{"formula": "non-crystalline Si₂N₂O", "case": "reaction Si-O + HCl → Si-Cl + H-O of one molecule with one Si-O bond, one bond chosen as representative, 1.64 Å long, coordination 1 O + 3 N at the attacked Si and 2 Si at the leaving O, angle at that O 126°", "xc": "r2SCAN+rVV10", "remark": "barely checked against measurements; a learned potential made the glass; probably about 0.2 eV too low, to judge by coupled cluster on molecules", "transition-state energy relative to the gas-phase molecule and pristine glass [eV]": 2.94, "barrier height from the molecule's lowest-energy configuration adjacent to the bond [eV]": 3.00}